With r2SCAN on HSE06 geometries, we obtain for germanium at the yttrium position paired with a native oxygen interstitial in cubic yttrium(III) oxide (charge +2, spin 1/2, on the Y site with 6 O at a mean 2.28 Å, about C1 symmetry, nucleus: Y with 6 O at 2.20 to 2.46 Å, 2.35 Å from the atom with the most spin) (remark: the isotropic part lacks core polarization) an A_iso(⁸⁹Y) of 5.11 MHz and a ⁸⁹Y dipolar hyperfine coupling constant T (A∥ = A_iso + 2T) of 0.20 MHz.
Calculations on Cl on O's site next to Y on Zr's site in monoclinic ZrO2 (space group P21/c) (charge -1, spin 1/2, on the O site with 3 Zr at a mean 2.09 Å, about C1 symmetry, nucleus: Y with 6 O at 2.16 to 2.35 Å and 1 Cl at 2.67 Å, part of the defect, 3.65 Å from the atom with the most spin) with PBEsol on HSE06 geometries (remark: hardly checked against measurements for such a metal; the isotropic part lacks core polarization) yield an A_iso(⁸⁹Y) of 0.33 MHz and a ⁸⁹Y dipolar hyperfine coupling constant T (A∥ = A_iso + 2T) of 0.08 MHz.